Au₆Cu₃Ga₂ [#2]; MACE-MPA-0 (machine-learned potential); mean atomic volume 16.3 Å³ per atom
Ti₅CN₄ [#139], neutral nitrogen-site vacancy (site 2 of 2), 50-atom supercell; PBEsol; DOS within ~0.4 eV of E_F 0.377 states/eV per atom